Calculated properties

1. TaWMo2 [Fm-3m]: DFT-PBE volume 16 Å³/atom
2. Ca2As [I4/mmm, #139]: DFT (LDA) volume 25 Å³/atom